Calculated properties

[r2SCAN+rVV10] α-cristobalite SiO2(101) with a single-silanol surface concentration of 4.9 × 10¹⁴ cm⁻², reaction O-AlMeCl* + N2H4 → O-AlCl(NHNH2)* + CH4 (co-reactant's ligand exchange; following O-H* + AlMe2Cl → O-AlMeCl* + CH4; the grafted Al is bonded to one O and one OH of the surface), A_cell = 1.63 nm²: TS bond length of the new Al-N bond = 1.92 Å, TS bond length of the new H-O bond = 1.71 Å, TS bond length of the new H-C bond = 1.26 Å, saddle-point distance R(N···H) of the bond broken in the reaction = 1.05 Å, saddle-point distance R(O···H) of the bond broken in the reaction = 1.42 Å, saddle-point distance R(Al···C) of the bond broken in the reaction = 2.06 Å
[rev-vdW-DF2] the reaction Si2H6* → SiH3SiH2* + H* on Si-terminated Mo3Si(110) precovered with 17.7 F per nm², 1.35 nm² cell (remark: this method missed its lab check on clean surfaces' barriers; the surface itself rearranges; the layer rearranges into a higher form than its reference, and a lower one may exist; an adsorbed state may be short-lived): reverse barrier height, E_b,rev, from products at infinite separation on the surface = 0.89 eV
[r2SCAN+rVV10] hydroxylated (001)-oriented monoclinic HfO2 surface with 7.6 × 10¹⁴ bridging OH/cm², band of the Mo-O stretch of O bonded to Hf and Mo (one mode per cell) at the reacting site before the step O-H* + O-MoO2Cl* → (O)2MoO2* + HCl (earlier: MoO2Cl2 binds at O-H and loses Cl as HCl), 1.1 nm² per periodic cell (remark: such values missed their lab check in r2SCAN+rVV10): harmonic frequency = 876 1/cm, ν̃_harm with H replaced by ²H = 875 1/cm
[HSE06 + one-dimensional multiphonon theory] gallium monoarsenide, Bi-for-Ga substitution (Bi_Ga), M_tot = 0 μ_B at q = +2, M_tot = 1 μ_B at q = +1 (remark: other routes probably dominate; depends on where the coupling is taken; such values missed their lab check badly, and real capture can be far faster): direct MPE hole capture cross section at 300 K (initial charge +1) = 1.9e-19 cm², direct MPE hole capture cross section at 150 K (initial charge +1) = 3.2e-20 cm², direct MPE hole capture cross section at 450 K (initial charge +1) = 4.7e-19 cm², hole capture coefficient C_p at 300 K by direct multiphonon capture, initial charge state +1 = 3e-12 cm³/s, thermal activation energy of σ_p near 300 K, hole capture by the defect in charge state +1 = 0.06 eV
[DFT-r2SCAN] amorphous indium gallium zinc oxide with an atomic ratio of In:Ga:Zn = 2:3:1, Ga atom (bonded to 4 O; 3.37 Å from the defect) at an O vacancy with one H 3.0 Å away (charge -1; as H on metal; the missing O was bonded to 2 Ga and 1 Zn; the metals nearest to the vacant site are Zn at 1.8 Å, In at 2.0 Å, In at 2.5 Å, Ga at 3.3 Å and Ga at 3.5 Å) (remark: not checked against measurements; a learned potential made the glass; metals trap two of the electrons, and in HSE06 such forms are almost never as stable as charge +1; includes a lasting rearrangement of the glass; without the cell's charged background, about 0.2 eV higher per unit of positive charge; with the core hole its sign may differ): initial-state Ga 1s core-level binding energy shift relative to the Ga average in the defect-free film = 0.39 eV, initial-state Ga 1s core-level binding energy shift relative to the same atom in the defect-free structure = 0.12 eV
[HSE06 (relaxed in HSE06)] oxygen interstitial (O_i) in a-In-Ga-Zn-O with In:Ga:Zn = 1:3:2, avg. over sites (remark: a learned potential made the glass; not checked against measurements; it may sooner change its charge at some sites; a lower hop is often missed): lowest single-hop barrier (charge -2, the spare oxide ion moves on) = 0.94 eV
[ωB97M-V/SMD//B3LYP-D4] the aqueous cleavage of the Si-N bond of SiF3-NHCH3 (a cluster model of SiCN) by water (helped by H3PO4), 3 further explicit waters, etchant at 1 mol/L, associative path (remark: this method missed its lab check; no saddle was found, so a constrained structure stands in for it; in ωB97M-V/SMD it lies below a neighboring minimum, so is no barrier from that side): G(TS1) − G(separated reactants) for Si–O formation at 25 °C = 28.1 kJ mol⁻¹
[PBEsol ΔSCF on HSE06 geometries] GeO2/Ge(001) stack, Ge atom (bonded to 2 O at 1.76 to 1.98 Å and 2 Ge at 2.42 to 2.45 Å; 2.4 Å from the defect's centre; 1.0 Å into the Ge from the interface) at interstitial H (charge +1; 1.0 Å into the amorphous GeO2 from the interface) in a stack (remark: atoms' shifts narrowly missed their lab check; one small model of the interface): Ge 2p core-level shift relative to the mean binding energy inside defect-free Ge = 1.30 eV, germanium 2p chemical shift excluding final-state screening, referred to the average photoemission line inside the Ge without the defect = 0.80 eV, Ge 2p final-state shift, referenced to the mean peak position in the interior of the pristine Ge = 0.50 eV
[DD-PBE0 on HSE06 geometries] anatase TiO2 in I41/amd, Y on Ti's site next to Y on Ti's site, charge -1, spin 1/2, about C1 symmetry: total spin population on the O atoms = 1.04 electrons, total spin population on the Ti atoms = -0.04 electrons, total spin population on the Y atoms = 0.00 electrons
[HSE06 ΔSCF on r2SCAN+rVV10 geometries] bare GaN(10-10), O atom (in C5HF6O2; bonded to C, and to Ga of the surface; O-C 1.32 Å, O-surface Ga 1.87 Å) of reacted hexafluoroacetylacetone (enol) (split into C5HF6O2 (on Ga and N) and H (on N)), coverage 1.01 per nm² (remark: not checked against measurements; other products may be lower): O 1s XPS binding-energy shift relative to O bonded to C in gaseous 1,1,1,5,5,5-hexafluoro-2,4-pentanedione = -2.27 eV
[DFT-HSE06] interstitial O near the interface of amorphous ZrO2 on amorphous Al2O3, 5.3 Å into the amorphous ZrO2 from interface 1, bonded to 3 Zr at charge +2, bonded to 3 Zr at charge -2 (remark: one site in one model; not converged with the cell's size; its depth differs with its charge; this method missed its lab check): E(0/-2) − E_V, with E_V of amorphous ZrO2 = 2.06 eV, E_c − E(0/-2), amorphous ZrO2 = 3.00 eV, E(0/-2) − E_V, with E_V of amorphous Al2O3 = 2.09 eV, E_c − E(0/-2), amorphous Al2O3 = 3.35 eV
[r2SCAN on HSE06 geometries] 4H-carborundum in No. 186, C–O complex (C_Si–O_C), 4H polytype, charge +1, spin 1/2, on the hexagonal site of C and the quasi-cubic site of Si, about Cs symmetry, nucleus: C with 3 C at 1.56 to 1.57 Å, part of the defect and with the most spin: local spin population from Voronoi analysis = 0.591 electrons